Computed values

Q: What does DFT (r2SCAN) give for bcc W(110) after random deposition of 7.9 H atoms/nm² and subsequent annealing (averaged over 2 configurations, surface cell area 114 Å²)?
A: The mean W-H bond length between added atoms and substrate is 1.99 Å.

Task: estimate the harmonic transition-state theory on RPBE//rev-vdW-DF2 result for formation of cyclo[C(CC)CCC(CH)CHCH]* and H* from cyclo[C(CC)CCC(CH2)CHCH]* on the Ru(10-15) facet.
Answer: 200 °C forward rate constant, log10(k/s⁻¹) 3.9, 300 °C forward rate constant, log10(k/s⁻¹) 5.6, 400 °C forward rate constant, log10(k/s⁻¹) 6.7 and lg(k_rev/s⁻¹) at 300 °C, site-normalised, unit coverages 7.9

Q: What does RPBE//rev-vdW-DF2 give for the reaction Ni(dmap)* + O* → Ni(CH3N(CH2)CH2CH(CH3)O)* + OH* on Ni(111) (dmap: 1-dimethylamino-2-propoxide)?
A: The activation energy relative to the separately adsorbed reactants is 1.65 eV.

Q: What does RPBE//rev-vdW-DF2 give for CH2CCHC(CH2)O* → CH2CCHCCH2* + O* on the Ni/Si-terminated NiSi(010) surface (lattice parameters b < a < c)?
A: The activation energy from the adsorbed reactant is 1.03 eV.

Task: estimate the ωB97M-V//r2SCAN+rVV10 result for the reaction Hf(OCH3)3* + F* + CH3OH(g) → Hf(OCH3)4* + HF(g) at a top Hf atom (originally bonded to already come out onto the surface, 6.3 Å from its site, and has 6 F) on fluorinated m-HfO2(-111) with 18.3 F/nm² (on a reconstructed surface, cell area 1.31 nm²) (remark: not checked against measurements; includes a rearrangement of the surface; the surface has many rebuilt forms, and lower ones may exist; the surface is metastable, as it has a lower form).
Answer: reaction energy of the ligand uptake step 0.18 eV

Task: estimate the PBE0-D3(BJ) on r2SCAN+rVV10 geometries result for the reaction Si-N + HF → Si-F + H-N of one molecule with one Si-N bond in amorphous SiCN:H dielectric whose H atomic fraction is 21% (represented by Si46N32C26H28) (one site picked for a low product, d(Si–N) = 1.79 Å, CN(attacked Si) = 1 H + 3 N, CN(leaving N) = 3 Si, ∠Si–N–Si = 89° and 120° to this bond) (remark: the glass is a bond-switching model; this glass's gap and easiest reactions may be those of defects).
Answer: calculated supercell bandgap at the Γ point prior to insertion of the molecule 3.19 eV, calculated E_g (supercell, Γ, pre-reaction complex) 3.21 eV and calculated Γ-point electronic gap of the cell in the reaction's final state 3.31 eV

Q: What does transition-state theory on optB88-vdW//r2SCAN+rVV10 give for the reaction O-H* + SiMe2(NMe2)2 → O-SiMe2(NMe2)* + HNMe2 (SiMe2(NMe2)2 = bis(dimethylamino)dimethylsilane) on native copper oxide modeled as Cu2O(100) with 5.6 bridging OH nm⁻² (cell footprint 1.43 nm², gas pressure set to 10 Pa) (remark: not checked against measurements)?
A: The E_a,des of the gaseous product at 250 °C (Arrhenius) is 0.38 eV and the decadic logarithm of the rate constant for release of the gaseous product from the surface in s⁻¹ at 250 °C is 12.1.

Q: What does rev-vdW-DF2 give for SiHN(CH3)2/NbSi2(10-12) (Si-terminated) (remark: this method missed its lab check)?
A: The E_form using CH4, NH3, SiH4 and H2 gases as references is 0.18 eV.

Task: estimate the PBE0-D3(BJ)//ωB97X-D3(BJ) result for e + SiBr3I → Br + SiBr2I+ + 2e (dissociative ionization, gas phase) (remark: not checked against measurements).
Answer: 0 K thermochemical limit for the reaction 11.16 eV

Q: What does DFT (r2SCAN) give for an O atom (bonded to 1 Ga and 2 Zn; 1.76 Å from the defect) at interstitial H (charge +1; as a hydroxyl; nearest metals Ga at 2.4 Å, Ga at 2.5 Å, Zn at 2.9 Å, Zn at 3.1 Å and Ga at 3.2 Å) in low-density a-InGaZnO4 model with ρ = 5.24 g·cm⁻³ (remark: not checked against measurements; a learned potential made the glass; without the cell's charged background, about 0.2 eV higher per unit of positive charge; with the core hole its sign may differ)?
A: The initial-state contribution to the O 1s binding energy shift from the average over O atoms in the defect-free film is 0.16 eV and the initial-state O 1s core-level binding energy shift relative to the same atom in the defect-free structure is 0.30 eV.

Task: estimate the r2SCAN+rVV10 result for the ligand transfer F* + AlCl(CH3)2 → Cl* + AlF(CH3)2, which hands Cl to a top Zn atom (originally bonded to 5 F) on (110) facet of ZnF2 (1.65 nm² supercell) (remark: this method missed its lab check on barriers; a higher saddle may lie on the way; a lower path may exist).
Answer: activation energy E_a, referenced to the adsorbed state 0.37 eV, ΔE_TS (relative to the separated reactants) -1.85 eV and reverse barrier height referenced to the adsorbed products 0.05 eV

Q: What does DD-PBE0 give for a peroxo species hosting self-trapped holes (charge state +2) in amorphous In-Ga-Zn-O (cation composition 3:1:2) (on atoms within a few Å of an O site at the top of the valence band, originally bonded to Ga at 1.86 Å, Zn at 1.98 Å, Zn at 2.16 Å, In at 2.21 Å) (remark: a learned potential made the glass; not checked against measurements, and a related check on crystals missed; a single hole may be bound too weakly; one site in one model)?
A: The effective two-electron correlation energy (U_eff) is -0.33 eV.

Task: estimate the r2SCAN on r2SCAN+rVV10 geometries result for tetragonal PbTiO3 with an oxygen vacancy at a 180° domain wall on the (100) plane (a, b lattice-matched to SrTiO3, defect charge +2 e, position (0.5, 0.5, 0) in fractions of the non-polar parent unit cell, 1 defect/65 Å² of domain wall, wall constrained to stay flat while moving) (remark: not checked against measurements).
Answer: domain-wall motion barrier without the defect, for the same wall area 0.331 eV

Task: estimate the DFT (r2SCAN) result for an O atom (bonded to 4 Zn; 3.09 Å from the defect) at an O vacancy holding two H (charge +2; as one H on metal and a hydroxyl; the missing O was bonded to 1 In and 3 Zn; nearest metals In at 2.0 Å, Zn at 2.1 Å, Zn at 2.3 Å, Zn at 2.8 Å and Zn at 3.1 Å) in non-crystalline In–Ga–Zn oxide with [In]:[Ga]:[Zn] = 3:1:1 (remark: not checked against measurements; a learned potential made the glass; without the cell's charged background, about 0.2 eV higher per unit of positive charge; with the core hole its sign may differ).
Answer: initial-state contribution to the O 1s binding energy shift from the average over O atoms in the defect-free film 0.81 eV and initial-state O 1s core-level binding energy shift relative to the same atom in the defect-free structure 0.44 eV

Q: What does hybrid DFT (HSE06) give for interstitial W in monoclinic As2Se3 (P21/c) (remark: a lower state may be missing; a further charge may be stable; this method missed its lab check)?
A: The upper limit of the stable charge-state range is 3 e and the lowest stable charge state is -2 e.

Q: What does ωB97M-V/C-PCM//B3LYP-D4 give for HF-promoted aqueous hydrolysis of the Si–H bond in a Si(SiH3)3-H cluster representing silicon (associative pathway, 3 additional explicit waters, etchant concentration 1 mol/L) (remark: this method missed its lab check)?
A: The free energy of the pre-reaction complex with respect to the isolated reactants at 25 °C is 38.0 kJ/mol, the ΔG‡(TS1) relative to separated reactants (Si–O formation + 2 H transfers, 25 °C) is 152.4 kJ/mol, the Gibbs free energy of the intermediate (adduct) relative to the separated reactants at 25 °C is 147.1 kJ/mol and the Gibbs free energy change from the separated reactants to the product complex at 25 °C is -9.0 kJ/mol.